{"formula": "polar orthorhombic (Pca21) Hf₀.₅Zr₀.₅O₂ with Er on 6.25% of the cation sites and compensating vacancies on 1.56% of the O sites", "case": "+2% biaxially strained (111) film, disorder represented by a single Hf₁₅Zr₁₅Er₂O₆₃ SQS, concerted polarization flip, polar and spacer layers exchanging roles", "xc": "r2SCAN meta-GGA", "remark": "not checked against measurements", "transition-state energy for polarization switching, relative to the initial polar state [meV per formula unit]": 26.9, "energy of the switched state relative to the initial state, with the dopant sites unchanged [meV per formula unit]": 6.4, "P_s along c (ΔP/2) [μC/cm2]": 40.8}
{"formula": "Q³ α-cristobalite SiO₂(101) surface (4.9 SiOH nm⁻²)", "case": "loss peak (mostly the O-H stretch of weakly hydrogen-bonded OH bonded to Si) in the infrared difference spectrum (after less before, reacting groups only, field normal to the surface, 20 cm-1 line width) of the step O-SiMe3* + AlMe2(OiPr) → O-AlMe(OiPr)* + SiMe4 (earlier: SiMe3(NMe2) binds at O-H and loses NMe2 as HNMe2), supercell cross-section 1.6 nm²", "xc": "r2SCAN+rVV10", "remark": "such values missed their lab check in r2SCAN+rVV10; the product may have lower forms", "harmonic frequency [cm^-1]": 3695}
{"formula": "gas-phase protolysis Ru(Me-amd)2(CO)2 + HI → Ru(Me-amd)I(CO)2 + HMe-amd", "case": "HMe-amd: N,N'-dimethylacetamidine, Me-amd: N,N'-dimethylacetamidinate", "xc": "transition-state theory with Eckart tunneling on ωB97M-V//ωB97X-D3(BJ)", "remark": "this method missed its lab check on rates; overstated, as the saddle lies below the reactants; the pair may be trapped as a complex", "log10 P_rxn (per collision, T = 100 °C, high-pressure limit)": -0.1, "log10 P_rxn (per collision, T = 200 °C, high-pressure limit)": -0.7, "log10 P_rxn (per collision, T = 300 °C, high-pressure limit)": -1.3, "log10 P_rxn (per collision, T = 400 °C, high-pressure limit)": -1.8}
{"formula": "Si,Ti co-doped antipolar orthorhombic Pbca HfO₂ with 3.12% Si and 3.12% Ti on the cation sites", "case": "zero stress, one Hf₃₀SiTiO₆₄ special quasirandom structure (SQS)", "xc": "HSE06 on r2SCAN+rVV10 geometries", "remark": "not checked against measurements", "calculated electronic band gap (counting any defect levels) [eV]": 4.63}
{"formula": "Ru(0001), with a quarter layer of O in hcp hollows (2×2)", "case": "Ru atom (bonded to H and 5 C, and to O and 3 Ru of the surface) of intact adsorbed (benzene)(1,3-cyclohexadiene)ruthenium, coverage 0.99 per nm²", "xc": "r2SCAN+rVV10", "remark": "partly dissociated, with a bond stretched by over 18%; at best metastable, as a reacted form is lower", "height along the surface normal, measured from the adsorbate-free slab's topmost heavy atom [Å]": 1.1}
{"formula": "wurtzite gallium nitride", "case": "Li-F pair (Li_Ga–Fᵢ), net spin moment: 1 μB for charge -2, 0 μB for charge -3", "xc": "HSE06 hybrid DFT", "remark": "the pair isn't bound at some charges", "mass-weighted structural difference ΔQ = (Σ m_i ΔR_i²)^½ between charge states -2 and -3 [amu^½ Å]": 2.70, "maximum ionic displacement between the -2 and -3 charge states [Å]": 0.37}
{"formula": "beta-gallium oxide", "case": "Li-Si pair (Li_Ga–Si_Ga), charge +1, spin 1, on the Ga site with 4 O at a mean 1.84 Å and the Ga site with 4 O at a mean 1.84 Å, about C1 symmetry, nucleus: Si with 4 O at 1.61 to 1.67 Å, part of the defect, 3.52 Å from the atom with the most spin", "xc": "PBEsol on HSE06 geometries", "remark": "the isotropic part lacks core polarization", "Si-29 contact hyperfine constant [MHz]": 0.21, "axial spin-dipolar term b of the ²⁹Si A-tensor (A∥ = a_iso + 2b) [MHz]": -0.15}
{"formula": "S in place of one Si atom in the top plane of the Si/Ti-terminated TiSi(210) surface", "case": "axes b < c < a", "xc": "BEEF-vdW on rescaled rev-vdW-DF2 geometries", "remark": "the same calculation in rev-vdW-DF2 missed its lab check on pure metals", "substitutional formation energy E_f (μ_S from gaseous H₂S minus H₂, μ_Si from bulk solid Si) [eV]": -1.40, "segregation energy relative to the equivalent site 5.0 Å below the surface (negative if this site is favored) [eV]": -1.79}
{"formula": "short-circuited Ru(0001)/Pca2_1-Hf₀.₅Zr₀.₅O₂(111)/Ru(0001) heterostructure", "case": "6 cation planes thick, ordered alloy, hcp Ru strained to fit the film, abrupt single-domain model, polarization counted from cubic fluorite, with V in place of all the outermost cations and 1/2 O added for each outermost cation at its top interface, polarized away from the top interface", "xc": "PBEsol on r2SCAN+rVV10 geometries", "remark": "not checked against measurements; sensitive to spin", "electric field in the film perpendicular to the interfaces (positive in the polarisation direction) [MV/cm]": 0.0}
{"formula": "reaction of [Hf(C₂H₃O₂)(OH)(H₂O)₄]²⁺ with H₂O in water to give [Hf(C₂H₃O₂)(OH)₂(H₂O)₄]⁺ and H⁺", "case": "ligand, in any protonation state: acetate", "xc": "ωB97M-V/SMD//B3LYP-D4 with 12 explicit outer waters", "remark": "this method missed its lab check; the method's mean absolute error on like measurements is 1.6 log units", "acid dissociation constant (pKa) at 25 °C": 3.7, "standard Gibbs free energy of reaction at 25 °C [kJ/mol]": 21.3}
{"formula": "180-degree domain wall lying in (010) in ferroelectric Pca21 HfO₂", "case": "wall model: tetragonal pattern reversed, polar layers in register (local Pbca symmetry), ε_biaxial = +1% across the polar axis", "xc": "HSE06 on r2SCAN+rVV10 geometries", "remark": "not checked against measurements", "domain wall formation energy (DWE) [mJ/m²]": 3.3}
{"formula": "amorphous In-Ga-Zn oxide (In:Ga:Zn = 1:4:1)", "case": "O atom (of a hydroxyl; neighbours Ga at 1.93 Å (which has 5 O), Zn at 1.99 Å (3 O), In at 2.45 Å (5 O); H at 0.999 Å; 1.0 Å from the defect) at interstitial H (charge -1; as a hydroxyl; nearest metals Ga at 2.4 Å, Zn at 2.5 Å, Ga at 2.8 Å, In at 2.8 Å and Zn at 3.0 Å)", "xc": "HSE06 ΔSCF on r2SCAN geometries", "remark": "a learned potential made the glass; metals trap two of the electrons, and in HSE06 such forms are almost never as stable as charge +1; without the cell's charged background, about 0.2 eV higher per unit of positive charge", "XPS chemical shift ΔE_b of the O 1s level relative to its mean in the defect-free film [eV]": 0.61}
{"formula": "4H-silicon carbide", "case": "Mo interstitial (Moᵢ), 4H phase, +3 charge state, spin-3/2 state, near-C_3v geometry", "xc": "r2SCAN on HSE06 geometries", "remark": "the ground state is unsure", "total carbon spin population [electrons]": 1.18, "total molybdenum spin population [electrons]": 1.46, "total silicon spin population [electrons]": 0.36}
{"formula": "an extra Ni atom in borosilicate glass with four B to 15 Si", "case": "charge +1, Fermi level at mid-gap, mean over cells' lowest sites", "xc": "HSE06 on r2SCAN geometries", "remark": "not checked against measurements; the glass is a bond-switching model", "dissolution energy with respect to a free Ni atom [eV]": -1.97}
{"formula": "amorphous In-Ga-Zn-O (In:Ga:Zn = 1:1:2)", "case": "Zn atom (bonded to 5 O; 3.37 Å from the defect) at an O vacancy (charge +2; the missing O was bonded to 2 In, 1 Ga and 1 Zn; nearest metals In at 2.3 Å, Zn at 2.5 Å, Ga at 2.8 Å, In at 2.8 Å and Ga at 3.0 Å)", "xc": "LAK on r2SCAN geometries", "remark": "such values missed their lab check; a learned potential made the glass; the sign means little, as η is near 1", "QCC C_Q for Zn-67 [MHz]": 17.0}
{"formula": "Ge on one Si site 0.3 Å below the Si-terminated C49-TiSi₂(021) surface", "case": "a shortest, c intermediate, b longest axis", "xc": "rev-vdW-DF2", "remark": "the real surface would probably be partly covered by its own adatoms", "Ge height above the topmost atoms of the clean surface [Å]": -0.11, "off-site displacement of Ge [Å]": 0.16, "Ge–Si nearest-neighbour distance [Å]": 2.56, "Ge–Ti nearest-neighbour distance [Å]": 2.73, "Ge Bader charge [e]": -0.34, "largest shift in a host atom's position [Å]": 0.02}
{"formula": "SiH2I2 adsorbed on Ru/Si-terminated CsCl-type RuSi(110) precovered with 12.3 F per nm²", "case": "0.97 nm² cell", "xc": "optB88-vdW//rev-vdW-DF2", "remark": "the same calculation in rev-vdW-DF2 missed its lab check on clean surfaces; the surface itself rearranges; the layer rearranges into a lower form than its reference; an adsorbed state may be short-lived; it may split as it lands; the layer has a lower arrangement that the search missed; may include a further rebuilding of the surface; it binds differently on the clean surface", "shift in adsorption energy vs. the clean surface (positive if weaker) [eV]": 0.92}
{"formula": "hydroxylated bixbyite In₂O₃(111) substrate with 3.4 × 10¹⁴ bridging OH groups/cm²", "case": "surface In atom (bonded to 5 O; 1.5 Å below the adsorbate-free surface's top heavy atom) beside the adsorbed product of the step O-H* + Ta(NMe2)5 → O-Ta(NMe2)4* + HNMe2, adsorbed at a surface density of 0.56 × 10¹⁴ per cm²", "xc": "r2SCAN on r2SCAN+rVV10 geometries", "remark": "the product may have lower forms", "ground-state QTAIM charge of In [e]": 1.88, "QTAIM charge of In in the presence of the core hole, including the hole's charge [e]": 2.29}
{"formula": "bare NiAl(110)", "case": "Cl atom (bonded to W) of intact adsorbed WOCl4, coverage 1.08 per nm²", "xc": "r2SCAN ΔSCF on r2SCAN+rVV10 geometries", "remark": "not checked against measurements; partly dissociated, with a bond stretched by over 18%; a charge-transfer final state, so the main line may lie higher", "Cl 2p3/2 binding energy shift relative to Cl bonded to W in gas-phase WOCl₄ (work function of the adsorbate-free surface added) [eV]": -3.40, "Cl 2p3/2 BE shift due to final-state effects, referenced to Cl bound to W in WOCl₄ vapor (WF of the adsorbate-free surface added to the BE) [eV]": -2.17}
{"formula": "bare NiSi(010), in the setting Pnma, whose b is the shortest axis", "case": "surface Ni atom (bonded to 4 Si, and to Zr of the adsorbate; level with the adsorbate-free surface's top heavy atom) beside intact adsorbed ZrCp(NMe2)3, coverage 0.44 per nm²", "xc": "RPBE ΔSCF on r2SCAN+rVV10 geometries", "remark": "its lab check passed, but had no case like this; the thin slab distorts; the surface is metastable, as it has a lower form; partly dissociated, with a bond stretched by over 18%", "Ni 2p3/2 CLS relative to the substrate component [eV]": -0.73}
{"formula": "(100)-oriented HfF₄ surface", "case": "ligand transfer F* + SiHCl(CH3)2 → Cl* + SiHF(CH3)2, which hands Cl to a top Hf atom (originally bonded to 6 F), 1.52 nm^2 surface supercell", "xc": "ωB97M-V//r2SCAN+rVV10", "remark": "not checked against measurements", "energy of the most strongly bound state found relative to the separated reactants [eV]": -1.43, "ΔE (most strongly bound state found → separated products) [eV]": 1.27}
{"formula": "initially bare Au(111), after adsorbing 10.3 Cl per nm²", "case": "removal of one surface atom as AuCl3(g), 0.87 nm² cell", "xc": "rev-vdW-DF2//r2SCAN+rVV10", "remark": "not checked against measurements; a rebuilt layer, which a real surface needn't reach; an upper bound", "removal energy at the easiest site found, with any ligands taken from the surface [eV]": 1.92}
{"formula": "gas-phase reaction between SiCl(CH₃)₃ and atomic Cl yielding SiCl(CH₂)(CH₃)₂ and HCl by abstraction", "xc": "transition-state theory with Eckart tunneling on CCSD(T)//ωB97X-D3(BJ)", "remark": "this method's rates of abstraction were about tenfold off measurements", "log10(k_∞/cm³ molecule⁻¹ s⁻¹) at 100 °C": -11.8, "log10(k_∞/cm³ molecule⁻¹ s⁻¹) at 200 °C": -11.8, "log10(k_∞/cm³ molecule⁻¹ s⁻¹) at 300 °C": -11.7, "log10(k_∞/cm³ molecule⁻¹ s⁻¹) at 400 °C": -11.7}
{"formula": "the reactant complex of the gas-phase protolysis MoCp2Cl2 + HCOOH → Mo(HCOO)Cp2Cl + HCl", "case": "singlet", "xc": "ωB97X-D3(BJ)", "entropy change from the isolated reactants at 298 K and 1 bar [J/(mol K)]": -165.1, "total Hirshfeld charge of the reactant 1 fragment [e]": 0.08}